{"formula": "tetragonal Al2Y3", "sg": "P4/mbm", "case": "neutral aluminum vacancy defect, 30 atoms/cell", "xc": "r2SCAN", "maximum displacement of a host atom from its unrelaxed position [Å]": 0.146}
{"formula": "cubic RuK2Br6", "sg": "Fm-3m", "case": "neutral interstitial potassium, 36 atoms/cell", "xc": "r2SCAN", "maximum displacement of a host atom from its unrelaxed position [Å]": 0.104}
{"formula": "tetragonal Cu2AuGeTe4", "sg": "I-42m", "case": "neutral interstitial germanium, 32 atoms/cell", "xc": "r2SCAN", "maximum displacement of a host atom from its unrelaxed position [Å]": 0.260}
{"formula": "rhombohedral Al5In2P5As2", "sg": "R3m", "case": "neutral interstitial phosphorus, 42 atoms/cell", "xc": "r2SCAN", "maximum displacement of a host atom from its unrelaxed position [Å]": 0.828}